formula & case & method & remark & core-level Co 2p3/2 binding-energy shift (relative to the substrate's own line) [eV] & initial-state part of the Co 2p3/2 shift (relative to the substrate's own line) [eV] & final-state (screening) part of the Co 2p3/2 shift (relative to the substrate's own line) [eV] \\
\hline
uncovered (0001) face of cobalt & surface Co atom (bonded to 9 Co, and to O and C of the adsorbate; 0.1 Å above the adsorbate-free surface's top heavy atom; one of 2 alike) beside the adsorbed product of the step Ru(dmbd)(CO)3 → Ru(dmbd)(CO)2* + CO* (dmbd = 2,3-dimethylbutadiene), coverage 1.19 per nm² & r²SCAN ΔSCF on r²SCAN+rVV10 geometries & its lab check passed, but had no case like this; the product may have lower forms; about the mean of a spin-split line & -0.05 & -0.10 & 0.05 \\